* polar orthorhombic (Pca21) HfO2 with Ba on 9.38% of the cation sites and compensating vacancies on 4.69% of the O sites, stress-free, one quasi-random Hf29Ba3O61 cell, uniform polarization reversal with oxygen crossing the cation planes, through Pbcm: DFT (LDA) (remark: not checked against measurements; a more distorted form of the stress-free polar phase is lower; includes an atom's hop to another site) polarization reversal barrier 102.3 meV per formula unit, reaction energy of polarization switching, E_final − E_initial, without dopant rearrangement -55.7 meV per formula unit, half the switched polarization along c 64.9 μC cm⁻²
* the reactant complex of the gas-phase reaction MoOF4 + HOSiH2OSiH2OH → MoO(OSiH2OSiH2OH)F3 + HF, singlet; path: proton relay through the neighboring OH; second reactant: a molecular model of a pair of neighbouring silanols; surface modeled: silica: ωB97X-D3(BJ) bond order (Mayer) of the H–F bond formed on going from reactants to products 0.03, H–O separation for the bond created by the reaction 2.53 Å, bond order (Mayer) of the H–O bond formed on going from reactants to products 0.03
* gaseous S3⁻, doublet, anion of: trisulfur: ωB97X-D3(BJ) harmonic normal-mode frequency no. 1 of 3 counted from the lowest 240 cm⁻¹, harmonic normal-mode frequency no. 2 of 3 counted from the lowest 579 cm⁻¹, harmonic normal-mode frequency no. 3 of 3 counted from the lowest 625 cm⁻¹
* a-InZnO (In:Zn = 1:3), Zn atom (bonded to 4 O; 3.72 Å from the defect) at an O vacancy (charge +2; the missing O was bonded to 1 In and 3 Zn; nearest metals Zn at 1.9 Å, In at 2.6 Å, Zn at 2.7 Å, Zn at 2.7 Å and Zn at 3.1 Å): LAK on r²SCAN geometries (remark: such values missed their lab check; a learned potential made the glass; the sign means little, as η is near 1) C_Q(⁶⁷Zn) -18.9 MHz
* gaseous Sc(OH), name: hydroxoscandium: ωB97M-V//ωB97X-D3(BJ) (remark: not checked against measurements; unsure, as CCSD(T) disagrees; spin-contaminated; not a one-electron transition, so may not be a spectrum's first strong band) IP_vert 6.15 eV
* amorphous form of InGaZnO4, O atom (neighbours Ga at 1.83 Å (which has 4 O), Zn at 1.97 Å (4 O), Zn at 2.04 Å (4 O), In at 2.41 Å (5 O); 2.52 Å from the defect) at interstitial H (charge -1; as H on metal; nearest metals In at 1.9 Å, Zn at 2.1 Å, Ga at 2.1 Å, Zn at 2.3 Å and In at 3.1 Å): LAK on r²SCAN geometries (remark: such values missed their lab check; a learned potential made the glass; usually not the lowest form at this charge) C_Q(¹⁷O) -3.04 MHz, electric field gradient asymmetry parameter 0.76
* Si(100)-(2×1):H with H–Si–Si–H dimers, surface Si atom (bonded to 3 Si, and to O of the adsorbate; level with the adsorbate-free surface's top heavy atom) beside reacted trifluoroacetylacetone (enol) (turned into C5H6F3O2 (with H from the slab, on Si)), θ = 0.85 nm⁻²: HSE06 ΔSCF on r²SCAN+rVV10 geometries (remark: its lab check passed, but had no case like this; other products may be lower) Si 2p3/2 XPS binding energy referred to the vacuum level of the surface before adsorption and calibrated to a single measured peak 104.91 eV, ΔEB(Si 2p3/2) relative to the substrate line 1.00 eV
* SiOCH, modeled as methylated amorphous SiO2 with 2.8 Si-CH3 and 1.4 OH per nm², butanoic acid adsorbed, A = 1.45 nm² per cell: transition-state theory on HSE06-D3(BJ)//r²SCAN+rVV10 (remark: not checked against measurements; one patch of a glass that a learned potential made; the slab may have a lower form) Arrhenius activation energy Ea,des for desorption of the intact molecule, T = 250 °C 0.89 eV, log10 k_des (k_des in s⁻¹) for desorption of the intact molecule at 150 °C 7.3, log10 k_des (k_des in s⁻¹) for desorption of the intact molecule at 250 °C 9.3, log10 k_des (k_des in s⁻¹) for desorption of the intact molecule at 350 °C 10.7, log10 k_des (k_des in s⁻¹) for desorption of the intact molecule at 450 °C 11.7
* an adlayer of OH on Si-terminated CoSi2(111), 1.12 nm² cell: RPBE//rev-vdW-DF2 (remark: not checked against measurements; the surface itself rearranges; lies above a mixture of thinner and denser layers in rev-vdW-DF2) average formation energy per adsorbate at a coverage of 11.7 nm⁻², relative to gas-phase H2O and H2 -0.64 eV
* Nb5Ga3 intermetallic (I4/mcm, no. 140): DFT (r2SCAN) unit-cell edge length a 10.317 Å, unit-cell edge length c 5.055 Å [experiment: a = 10.32, c = 5.06 Å (W5Si3 type)]
* the gas-phase dissociative ionization e⁻ + ZrCl2 → ZrCl⁺ + Cl + 2 e⁻: r²SCAN-D4//ωB97X-D3(BJ) (remark: not checked against measurements) thermodynamic threshold energy at 0 K 11.95 eV
* polar orthorhombic (Pca21) ZrO2 with Ca on 3.12% of the cation sites and compensating vacancies on 1.56% of the O sites, (001) film biaxially strained by -1%, one Zr31CaO63 SQS, P reversal in 32 f.u., lowest path found, path unconstrained: r²SCAN+rVV10 transition-state volume per cation 33.59 Å³, calculated bandgap (at the transition state) 4.4 eV
* CF adsorbed on bare α-Al2O3(0001), coverage 0.73 per nm², intact: ωB97M-V//r²SCAN+rVV10 (remark: not checked against measurements; at best metastable, as a reacted form is lower in r2SCAN+rVV10) electronic adsorption energy ΔE_ads, exothermic negative -1.40 eV
* polar orthorhombic (Pca21) ZrO2 with Al on 3.12% of the cation sites and Ta on 3.12% of the cation sites, fully relaxed, one Zr30AlTaO64 SQS, uniform shift-across (SA) switching path through Pbcm, O passing through the cation planes: DFT (r2SCAN) (remark: not checked against measurements) polarization reversal barrier 141.5 meV per formula unit, reaction energy of polarization switching, E_final − E_initial, without dopant rearrangement -2.1 meV per formula unit, half the switched polarization along c 71.8 μC cm⁻²
* aqueous-phase reaction of H3PO4 with the cyclic silicon nitride cluster Si(NH2)2NH(SiH2NH)2 that breaks the Si–N bond of Si(NH2)2-NH, 1 M etchant, 3 more waters treated explicitly, associative channel: ωB97M-V/C-PCM//B3LYP-D4 (remark: this method missed its lab check; the change with temperature is unreliable; ωB97M-V's Si-N barriers are far below those from measured etch rates) log10(k_Eyring/s⁻¹) per bond at 80 °C with 1 mol/L etchant 9.3, log10(k_Eyring/s⁻¹) per bond at 160 °C with 1 mol/L etchant 8.0
* individual Cu adatom on top of the second pseudomorphic Cu layer on Ru(0001): transition-state theory on r²SCAN+rVV10 (remark: not checked against measurements; the added element's arrangement is assumed; the prefactor is assumed, and may be tenfold off) rate constant kex(25 °C) per path for exchange with a surface atom 300000 s⁻¹, rate constant kex(100 °C) per path for exchange with a surface atom 7.3e+06 s⁻¹, rate constant kex(250 °C) per path for exchange with a surface atom 2.7e+08 s⁻¹, rate constant kex(400 °C) per path for exchange with a surface atom 2e+09 s⁻¹
* one Mn atom adsorbed on free-standing monolayer h-BN with a six-atom (one-ring) hole whose 6 rim atoms are each capped by one H: RPBE on r²SCAN+rVV10 geometries (remark: the same calculation in r2SCAN+rVV10 missed its lab check) E_bind at the most favourable binding site, free-atom reference, positive when bound -0.09 eV, energy at the top of the pass-through barrier, relative to the atom far from the sheet 1.39 eV, most favorable site energy, adatom on the perfect sheet as reference 0.01 eV, transition-state energy of through-layer migration, adatom on the pristine layer as reference 1.32 eV
* the aqueous cleavage of the Si-O bond of Si(OSiH3)2(OH)-OH (a cluster model of SiO2) by HF with H3O⁺, 3 further explicit waters, etchant at 1 mol/L, its parts already together, associative path: ωB97M-V/C-PCM//B3LYP-D4 (remark: this method missed its lab check; the change with temperature is unreliable) log10 of the pseudo-first-order Eyring rate constant per bond in s⁻¹ at 80 °C and 1 mol/L preassociated etchant -0.5
* cubic diamond (C), substitutional Hf, with 1 × 10²⁰ cm⁻³ of charge-neutral defects: PBEsol (partly with r²SCAN force constants) + T-matrix and Boltzmann transport (remark: the same calculation in r2SCAN missed its lab check; from a small supercell, whose images affect the defect strongly) lattice thermal conductivity at 300 K with a boundary scattering length of 20 nm 60.0 W/m-K, lattice thermal conductivity at 300 K with a boundary scattering length of 100 nm 148 W/m-K, lattice thermal conductivity at 300 K with a boundary scattering length of 1000 nm 246 W/m-K
* an isolated pair of neutral S and Sn atoms, lowest electronic state found, relative to the separate atoms: scalar-relativistic PBE0 (remark: not checked against measurements) interaction energy ΔE_int at 1.2 Å 54.12 eV, interaction energy ΔE_int at 1.3 Å 35.03 eV, interaction energy ΔE_int at 1.4 Å 21.64 eV, interaction energy ΔE_int at 1.5 Å 12.25 eV, interaction energy ΔE_int at 1.6 Å 5.752 eV, interaction energy ΔE_int at 1.8 Å -1.496 eV
* clean Mo(110) vs. hydroxylated m-ZrO2(-111) with 4.5 bridging OH/nm², initial uptake of dicarbonyl(methylcyclopentadienyl)(nitrosyl)molybdenum with no inhibitor, gas-phase precursor at a pressure of 10 Pa: transition-state theory on r²SCAN+rVV10 (no better than guessing on published processes) (remark: this method missed its lab check on sticking probabilities; first steps on ideal surfaces, not a film's selectivity; this approach missed its lab check on selectivity; uptake on Mo(110) may be too high) log10[uptake rate on Mo(110) / uptake rate on ZrO2] at 150 °C 5.4, log10[uptake rate on Mo(110) / uptake rate on ZrO2] at 250 °C 5.4, log10[uptake rate on Mo(110) / uptake rate on ZrO2] at 350 °C 5.5
* cyclo[C(CH2CH3)CH2CH2CH2CH2]* + * → cyclo[C(CH2CH3)CH2CH2CH2CH]* + H* on CoAl(110) (Al/Co-terminated): harmonic transition-state theory on optB88-vdW//rev-vdW-DF2 (remark: the same calculation in rev-vdW-DF2 missed its lab check on barriers; no saddle, as the path falls straight to the products) log10(k1/s⁻¹), forward step, T = 200 °C 12.4, log10(k1/s⁻¹), forward step, T = 300 °C 12.5, log10(k1/s⁻¹), forward step, T = 400 °C 12.5, log10 kb (s⁻¹ per site, unit coverages) at 300 °C 4.2
* Ta(CH3)(NH2)Cl2* dissociation to Ta(CH3)(NH)Cl2* + H* over ε-TaN(10-11) with N termination: RPBE//rev-vdW-DF2 (remark: this method puts whole depositions too far uphill) energy change of the surface reaction, each species adsorbed on its own -1.46 eV
* V_O near the orthorhombic Hf0.5Zr0.5O2(100)/amorphous SiO2 interface, layer: amorphous SiO2, distance from interface 2: 4.6 Å, bonded atoms: 2 Si: HISS (remark: one site in one model; a metastable level in HSE06; the same calculation in HSE06 missed its lab check) defect charge transition energy (+1/0) above the valence band edge of orthorhombic Hf0.5Zr0.5O2 1.40 eV
* yttrium rhodium germanide Y2Rh3Ge (R-3m, no. 166): RPBE (remark: not checked against measurements) electron-phonon mass enhancement parameter λ 0.458, electron–phonon transport coupling parameter λtr for current along a 0.433, transport electron-phonon coupling constant λtr along c 0.469, logarithmic mean phonon energy, ω_log 12.6 meV
* hydroxylated wurtzite ZnO(0001), with 5.6 bridging OH per nm², reaction O-InMe2* + H2O → O-InMe(OH)* + CH4 (co-reactant's ligand exchange; following O-H* + InMe3 → O-InMe2* + CH4; the grafted In is bonded to one O and one OH of the surface), 1.08 nm² cell: ωB97M-V//r²SCAN+rVV10 (remark: not checked against measurements; the polar slab has an unscreened field) energy of adsorption before reaction, with negative values for bound states -1.09 eV, reaction energy with both reactants and products at infinite separation -1.17 eV, energy change from the separated reactants to the separated products, at the energetically preferred site found -1.30 eV, energy of the adsorbed products relative to the separated reactants, before desorption -1.47 eV, energy of desorption of the gaseous product 0.31 eV
* thermal ALD of iridium films on Ir(111) from the β-diketonate precursor Ir(acac)(CO)2 with HCOOH as the second reactant, doses: 10 Pa for 2 s then 100 Pa for 10 s, with 5 s purges, acac: acetylacetonate: a mean-field microkinetic model on r²SCAN+rVV10//rev-vdW-DF2 (worse than guessing on published processes) (remark: this model missed its lab check; the model has no sink for the precursor's carbon, so any that stays limits growth; no growth of Ir, with solid C favoured; that may be false, as this functional puts deposition too far uphill) net growth per cycle (GPC) of Ir at 100 °C 0.00 atoms/nm², net growth per cycle (GPC) of Ir at 200 °C 0.018 atoms/nm²
* 4H-SiC (P63mc), Se on C's site, on the hexagonal site of C, net spin 1 μB at charge +1 and 0 μB at charge 0: hybrid DFT (HSE06) generalised configuration coordinate offset ΔQ between the +1 and 0 charge states 1.15 amu^½ Å, maximum ionic displacement between the +1 and 0 charge states 0.16 Å
* Cl adsorbed on free-standing monolayer 1T-ZrS2: dielectric-dependent range-separated hybrid r²SCAN (remark: such values missed their lab check) (+1/-1) defect level above the top of the valence band 1.27 eV, (+1/-1) defect level below the bottom of the conduction band 1.58 eV, charge-state transition energy E(+1/-1) on the absolute vacuum scale -6.23 eV
* aqueous Ge–Ge bond scission in the Ge model cluster Ge(GeH3)(OH)2–GeH3 by HF, 1 M etchant, 3 more waters treated explicitly, associative channel: LC-ωPBE-D3(BJ)/SMD//B3LYP-D4 (remark: this method missed its lab check) Gibbs free energy of association of the separated reactants into the reactant complex at 25 °C 11.0 kJ/mol, relative free energy ΔG of the adduct IM1 at 25 °C (separated reactants taken as zero) 59.5 kJ/mol, free energy of the Ge–Ge cleavage transition state TS2 at 25 °C relative to the reactants at infinite separation 145.7 kJ/mol, Gibbs free energy change at 25 °C from the separated reactants to the second intermediate, with the bond broken and a new group bonded to the central atom 139.8 kJ/mol, Gibbs energy ΔG of transition state 3 (involving 2 hydrogen transfers) at 25 °C referenced to the reactants at infinite separation 140.0 kJ/mol, product-complex free energy at 25 °C, referenced to the free reactants 0.1 kJ/mol
* C36 TiCr2, relaxed using the r2SCAN functional: hybrid DFT (HSE06) Fermi velocity averaged over the Fermi surface 4.68 ×10⁵ m/s
* F_i in a-Ga2O3, site where it relaxes to a fluoride ion in charge state -1, F coordinated to two Ga atoms at 2.00 and 2.14 Å, EF at the CBM, relative to ½F2: HSE06 (relaxed in HSE06) (remark: a learned potential made the glass; not checked against measurements; one site in one model) formation energy in charge state -1 -4.02 eV